Computed values

Within mTASK, a neutral As(Al) center (site 1 of 3) in GaAl₅As₆ [P4̄m2, #115] (48-atom supercell) is found to have a median of the optical transition energies of 5.803 eV.
Zr₄GaSi [I422, #97] was studied in r²SCAN, where its c33 equals 223.2 GPa, its c44 equals 100.5 GPa, its ν_VRH equals 0.230, its speed of sound (longitudinal, polycrystalline) equals 5.923 km s⁻¹, its S-wave velocity of the polycrystalline material equals 3.509 km s⁻¹ and its Debye temperature derived from elastic moduli equals 427.2 K.
Within r²SCAN, TaP (tantalum monophosphide) [P2₁/m, #11] is found to have an average DOS within approximately ±0.4 eV of the Fermi level of 0.419 states/eV per atom.
Within HISS, the (100) surface of Pb₃S₂Se [Immm, #71] (thickness t = 8.4 Å) is found to have a computed electronic band gap of 2.1 eV.
Within HSE06, the (112̄0) surface of Ca₄N₂ClI [R3̄m, #166] (thickness t = 5.5 Å) is found to have a computed direct band gap of 1.319 eV.
A (010) slab of LuYO₄ (about 7 Å thick, orientation given in the ordered crystal's axes, with scandium in place of the outermost lutetium) was studied in HSE12, where its computed direct band gap equals 4.580 eV.
Within r²SCAN, a neutral V(O) center in TiMn₂O₆ [P3̄1m, #162] (pure-element reservoirs, 27-atom supercell) (remark: not the ground state) is found to have an E_f of 3.3 eV.
Hf substituting for Nb in NbRhCuIn [F-43m] (1 in 8) was studied in AM05 (remark: doubtful: it includes the strain energy of another functional's geometry), where its energy of substitution equals -0.9 eV.
Ca₆HfSe₈ [Fm3̄m, #225] was studied in PET-OMAD-S (machine-learned potential), where its bulk modulus K equals 42 GPa.
A neutral Mg(Al) center in MgLuAlO₄ [R3m, #160] (pure-element reservoirs, 28-atom supercell) was studied in HSE06 (remark: doubtful: it includes the strain energy of another functional's geometry), where its E_f equals 4.0 eV.
Within PET-OMAD-S (machine-learned potential), a S(Ru) center in FeSi-type ruthenium monosilicide [P2₁3, #198] (substituted fraction x = 1/16) is found to have an energy of substitution of 2.4 eV.
Within PBEsol, a neutral Ni(Mn) center (next to 4 Co and 4 Ni) in Mn₄Co₃Ni [P4/mmm, #123] (32-atom supercell) is found to have an average DOS within approximately ±0.4 eV of the Fermi level of 1.001 states/eV per atom, a spin polarization near EF of 40.52 %, a M_tot per cell of 61.51 Bohr magnetons and a maximum atom-resolved spin moment of 3.087 Bohr magnetons.